{"compound": "pre-reactive complex for the protonolysis reaction Hf(CH₃O)I₃ + CH₃OH → Hf(CH₃O)₂I₂ + HI in the gas phase", "system": "spin multiplicity 1", "method": "r2SCAN-D4//ωB97X-D3(BJ)", "remark": "not checked against measurements", "enthalpy minus the summed enthalpies of the isolated reactants, all at 298 K [kJ/mol]": -80.3}
{"compound": "gaseous TaF3(OH)", "system": "name: trifluoro(hydroxo)tantalum", "method": "binary-encounter-Bethe (BEB) theory on G0W0 levels//ωB97X-D3(BJ)", "remark": "not checked against measurements", "total electron impact ionisation cross-section at 70 eV [Å²]": 9.35, "total electron impact ionisation cross-section at 100 eV [Å²]": 9.80, "total electron impact ionisation cross-section at 200 eV [Å²]": 8.75, "total electron impact ionisation cross-section at 500 eV [Å²]": 5.66, "total electron impact ionisation cross-section at 1000 eV [Å²]": 3.57}